O-terminated TiN(111) (1 ML of O on the sites of the next N layer, with H on one third of the O atoms), C atom (in C7H18NSi, which has no bond to the surface; bonded to 2 H and 2 C; one of 2 alike) of reacted trimethyl(pyrrolidino)silane (turned into C7H18NSi (with H from the slab, with no bond to the surface)), coverage 1.08 per nm² by r2SCAN+rVV10 (remark: an idealized termination; other products may be lower) → bond length C-H 1.09 Å, shortest bond length C-C 1.52 Å, longest bond length C-C 1.53 Å, height above the adsorbate-free surface's top heavy atom 2.8 Å
gaseous butylamine (BuNH2), C atom (bonded to 3 H and C), isolated molecule by r2SCAN+rVV10 → bond length C-H 1.09 Å, bond length C-C 1.52 Å
Cu(111) (clean surface), C atom (in C6H15InN; bonded to 3 H and In) of reacted (3-dimethylaminopropyl)dimethylindium (split into C6H15InN (on Cu) and CH3 (on Cu)), coverage 1.14 per nm² by r2SCAN+rVV10 (remark: other products may be lower) → bond length C-H 1.09 Å, bond length C-In 2.19 Å, height above the adsorbate-free surface's top heavy atom 3.6 Å
Ru(0001) (clean surface), C atom (in C2H5Zn; bonded to 2 H, C and Zn) of the adsorbed product of the step ZnEt2 → ZnEt* + Et*, coverage 0.99 per nm² by r2SCAN+rVV10 (remark: the product may have lower forms) → bond length C-H 1.09 Å, bond length C-C 1.53 Å, bond length C-Zn 1.96 Å, height above the adsorbate-free surface's top heavy atom 4.0 Å